crystal & symmetry & case & theory & remark & result \\
\hline
Zn2InAl2 & - & (100) film, about 10 Å thick (on the ordered crystal's own axes), with Mg for the outermost In & PBEsol & doubtful & DOS within ~0.2 eV of E$_{F}$ 0.482 states/eV per atom \\
orthorhombic Cu$_{2}$SiSSe$_{2}$(100) & Cmc2$_{1}$ & 5.7 Å film & r2SCAN & - & surface formation energy 0.22 J/m2 \\
orthorhombic Ba$_{3}$Ge$_{4}$(010) & Immm & 5.0 Å film & optB88-vdW & - & E$_{vac}$ − E$_{F}$ 2.43 eV \\
tetragonal SnGe$_{9}$ & I$\bar{4}$m2 & - & r2SCAN & - & lattice parameter a 4.077 Å; length of lattice vector c 28.87 Å \\
hexagonal TlY$_{2}$RbS$_{4}$(11$\bar{2}$0) & P$\bar{6}$m2 & 8.0 Å film & HISS & - & theoretical E$_{g}$ 3.47 eV \\
cubic Y$_{6}$CaSe$_{8}$ & Fm$\bar{3}$m & - & HISS & doubtful & DOS within ~0.4 eV of E$_{F}$ 0.358 states/eV per atom \\
tetragonal Zn$_{4}$Ag$_{3}$PdSr$_{2}$ & P$\bar{4}$m2 & Hg substitutional on Zn (HgZn) (site 1 of 3), 25% Hg & r2SCAN & - & DOS within ~0.4 eV of E$_{F}$ 0.444 states/eV per atom \\
thortveitite (Sc2Si2O7) & C2/m & Ru substituting for Si, 1 in 8 & PBEsol & - & substitution energy 7.47 eV \\